## orthorhombic Zn2HfO4 (Imma, No. 74), V_Zn^0 defect (4-fold site), calculated in a cell of 28 atoms
r2SCAN meta-GGA results
remark: doubtful
total spin magnetic moment of the cell: 2 μB

## trigonal NbWMoS6 (P3m1, No. 156), Se_S defect (site 1 of 6), substituted fraction x = 1/24
HSE06+D3(BJ) results
remark: doubtful: the cell isn't fully relaxed
density of states within about 0.4 eV of the Fermi energy: 0.203 states/eV per atom

## cubic BaPdGa (P2_13, No. 198)
DFT (PBEsol) results
VRH Poisson's ratio: 0.411
aggregate compressional wave velocity VP: 3.073 km/s
polycrystalline shear wave velocity: 1.191 km/s
Debye temperature ΘD from the average sound velocity: 135.1 K

## Ru2GeSi (P21), (001) surface, 9.5 Å film
DFT-LDA results
remark: doubtful: it includes the strain energy of another functional's geometry
E_surf: 2.8 J/m^2

## orthorhombic ZrSnSe4 (Cmc2_1, No. 36), nanosheet, 1 ML
DFT-LDA results
mh* (harmonic average over directions): 0.469 mₑ

## Ti3FeCoIr (I4/mmm)
DFT (PBEsol) results
ΔHf: -0.6 eV/atom

## trigonal TlNO2 (thallium(I) nitrite) (P3_121, No. 152), (10-10) face, thickness t = 6.4 Å
HSE06 hybrid DFT results
theoretical electronic band gap: 3.3 eV

## UOs3B2 (P6/mmm)
DFT (PBEsol) results
spin polarisation near the Fermi level: 22.86 %
maximum atom-resolved spin moment: 1.133 μB

## orthorhombic Pt5NiGeSi2 (Amm2, No. 38), (010) face, thickness t = 11.5 Å
r2SCAN+rVV10 results
E_vac − EF: 5.2 eV

## hexagonal MoAl5 (P6_322, No. 182)
rVV10 results
density of states within about 0.4 eV of the Fermi energy: 0.201 states/eV per atom

## rhombohedral La2Se3 (lanthanum sesquiselenide) (R-3c, No. 167), P_Se defect, 16.7% P-doped
DD-RSH-CAM results
remark: doubtful
theoretical widest gap in the density of states around EF: 1.409 eV
experimental value: undoped La2Se3 (I-43d): band gap 2.3 eV

## monoclinic Mg2Cd3Zn3S8 (Pm, No. 6), V_Cd^0 defect (site 1 of 3), 32-atom supercell, referenced to the pure elements
SevenNet-0 (machine-learned potential) results
energy of formation: 3.2 eV

## cubic AgCu4In (F-43m, No. 216), Cu_Ag^0 defect, calculated in a cell of 24 atoms
DFT-LDA results
density of states within about 0.4 eV of the Fermi energy: 0.345 states/eV per atom

## orthorhombic Ag2CdGeS4 (Pmn2_1, No. 31), Si_Ge defect, substituted fraction x = 1/4
HSE06 hybrid DFT results
lattice parameter a: 7.798 angstrom
lattice constant b: 7.123 angstrom
c-axis length: 6.649 angstrom
avg. dopant–NN distance (4 neighbors): 2.139 angstrom
atomic volume change ΔΩ/Ω0: -0.841 %

## Ru2Co3, (001) surface slab, ≈13-Å-thick layer, film plane {110} in the underlying cubic frame, outermost Ru exchanged for Pd
vdW-DF-C09 results
density of states within about 0.2 eV of the Fermi energy: 1.254 states/eV per atom
spin polarisation near the Fermi level: -46.43 %
maximum atom-resolved spin moment: 1.838 μB

## CaLaPd2As2 (P-3m1), (11-20) surface, 6.4 Å film
r2SCAN meta-GGA results
E_vac − EF: 4.1 eV

## trigonal BaV2F6 (P-31m, No. 162), Vac_V^0 defect, calculated in a cell of 27 atoms
r2SCAN meta-GGA results
remark: not the ground state
total spin magnetic moment of the cell: 13 μB
maximum atom-resolved spin moment: 2.322 μB

## YPo (Fm-3m), (10-10) surface, 7.6 Å film
r2SCAN meta-GGA results
density of states within about 0.2 eV of the Fermi energy: 0.629 states/eV per atom

## hexagonal TaIrCo (P6_3/mmc, No. 194), (10-10) face, thickness t = 11.0 Å
HSE06 hybrid DFT results
theoretical electronic band gap: 0.0 eV

## orthorhombic CoNi4Ag3 (Cmmm, No. 65)
N12 results
magnetic moment: 0.4 μB/atom

## GaSe (gallium(II) selenide), Ga_Se^0 defect in a sheet, calculated in a cell of 36 atoms
HSE06 hybrid DFT results
remark: doubtful
conduction band minimum below the vacuum level: 4.8 eV

## orthorhombic Sc3Se2S (Immm, No. 71), (100) face, thickness t = 5.6 Å
r2SCAN+SOC results
E_surf: 1.0 J/m^2

## orthorhombic ordered Sn0.25Ge0.375Si0.375 (Amm2, No. 38)
HSE06 hybrid DFT results
theoretical widest gap in the density of states around EF: 0.440 eV
theoretical energy gap between occupied and unoccupied states: 0.440 eV

## monoclinic SrAsH (P2_1/m, No. 11)
BEEF-vdW results
remark: doubtful: it includes the strain energy of another functional's geometry
ΔHf: -0.7 eV/atom

## AgAl3 (P4/nmm), (110) surface, 8.1 Å film
HSE06 hybrid DFT results
E_vac − EF: 4.5 eV

## trigonal CaAg2S2 (P-3m1, No. 164)
r2SCAN meta-GGA results
average volume per atom: 21 Å³/atom

## tetragonal Au7CuAl2 (I4/mmm, No. 139), Cu_Al^0 defect, calculated in a cell of 30 atoms
r2SCAN+D3(BJ) results
density of states within about 0.4 eV of the Fermi energy: 0.299 states/eV per atom

## monoclinic Ti2Cd (C2/m, No. 12)
r2SCAN meta-GGA results
crystal density: 6.320 g/cm³
⟨dNN⟩: 2.821 angstrom
mean bond length at the Cd site for 12-fold coordination: 3.033 angstrom

## tetragonal TaNbIn (I4mm, No. 107), (100) face, thickness t = 3.5 Å
DFT (PBEsol) results
density of states within about 0.2 eV of the Fermi energy: 1.623 states/eV per atom

## monoclinic In2Po5 (C2/m, No. 12), nanosheet, 1 ML
r2SCAN+D4 results
cleavage energy Ecl: 0.3 J/m^2

## CaO3, (010) film, about 9 Å thick
r2SCAN meta-GGA results
ionization energy: 5.3 eV

## orthorhombic Ta3Ir2PdGaIn2 (Amm2, No. 38)
r2SCAN meta-GGA results
density of states within about 0.4 eV of the Fermi energy: 0.458 states/eV per atom